Computed values

| Crystal | Symmetry | Case | Method | Remark | Substitution energy [eV] |
|---|---|---|---|---|---|
| Al2PdIr2FeTi2 | P-4m2, no. 115 | point defect In_Ir (8-fold site), 1 in every 8 substituted | rev-vdW-DF2 | doubtful: it includes the strain energy of another functional's geometry | 3.35 |
| intermetallic TiPd2 | I4/mmm, no. 139 | point defect Ni_Pd, 1 in every 18 substituted | r2SCAN meta-GGA | - | 0.53 |
| 1T-vanadium(IV) selenide | P-3m1, no. 164 | point defect P_Se, 1 in every 18 substituted | rVV10 | - | 0.86 |
| AgZn2AlO4 (silver zinc aluminum oxide) | I-42m, no. 121 | point defect Cl_O, 1 in every 20 substituted | GGA-PBEsol | doubtful | 2.00 |
| yttrium hexaboride | Pm-3m, no. 221 | point defect In_Y, 1 in every 8 substituted | r2SCAN meta-GGA | - | 4.11 |
| intermetallic Nb6IrSn | Pm-3, no. 200 | point defect Sb_Sn, 1 in every 4 substituted | LAK | doubtful: it includes the strain energy of another functional's geometry | -0.22 |
| intermetallic MgIrCoAl | F-43m, no. 216 | point defect Zn_Co, 1 in every 8 substituted | PET-OMat-S (machine-learned potential) | - | 0.05 |
| Au2BaGeTe4 | I222, no. 23 | point defect Sn_Ge, 1 in every 4 substituted | PET-OMAD-S (machine-learned potential) | doubtful: it relaxed to a cell whose proportions differ from the given one's by over 8% | -0.22 |
| KC (potassium carbide) | I41/acd, no. 142 | point defect P_C, 1 in every 16 substituted | r2SCAN+D4 | - | 0.62 |
| intermetallic ScFe4Ga | F-43m, no. 216 | point defect Co_Fe, 1 in every 16 substituted | HSE06 hybrid DFT | doubtful: it includes the strain energy of another functional's geometry | -0.46 |
| Mg3HgZn4Te8 (magnesium mercury zinc telluride) | P3m1, no. 156 | point defect Cu_Zn (site 1 of 4), 1 in every 12 substituted | HSE06 hybrid DFT | doubtful: it includes the strain energy of another functional's geometry | 1.65 |
| ZrIrNiAl | F-43m | Tl substituting for Al, 1 in 8 | PET-OMat-S (machine-learned potential) | - | 2.12 |